First-principles data

| formula | symmetry | case | theory | remark | result |
|---|---|---|---|---|---|
| Ag2CuSnTe4 | Ama2 | - | DFT-LDA | doubtful: it includes the strain energy of another functional's geometry | energy relative to the I-42m ordering 0.036 meV atom⁻¹ |
| cubic KCdF3 | Pm-3m | on the lattice of RbCdF3 | r2SCAN meta-GGA | - | median optical transition energy E_med 14.03 eV |
| CdCoAl4O8 | F-43m | same cell size and shape as CoCuAl4O8 | DFT-LDA | - | magnetization M 0.21 μB/atom |
| TaCo6Si5 | Cmmm | at 6 GPa | HSE06 hybrid DFT | - | theoretical bandgap 0.00 eV |